First-principles data

Within r2SCAN+rVV10, melilite-type Ba₂CdGe₂O₇ is found to have a density ρ of 5.23 g/cm³, an E_hull (compound itself excluded from the hull) of -5 meV/atom and an atomisation energy per atom of 5.16 eV per atom. Within DFT-r2SCAN, a Ta₂V₃Mn(112̄3) slab (#166) (no spin) is found to have an electron work function of 4.02 eV. Within DFT-HSE06, PbDy₂Te₄ (#62) (remark: 4f levels left out) is found to have a calculated energy band gap of 1.53 eV. a Sc₃Se₃S(100) slab (#214) was studied in DFT-r2SCAN, where its non-dissociative H₂ adsorption energy with the r2SCAN functional equals -0.18 eV. Y2FeCrO6 (P21/c) was studied in r2SCAN+U, where its total magnetic moment per atom equals 0.00 μB per atom. Ca₂TiO₄ (#91) was studied in DFT-r2SCAN, where its V/N equals 13.5 Å3/atom. Within r2SCAN+rVV10, Ag₂MgSnS₄ (#121) is found to have a V/N of 23.5 Å3/atom. Ba4O3 (R-3m) was studied in r2SCAN+rVV10, where its formation enthalpy equals -2.38 eV per atom.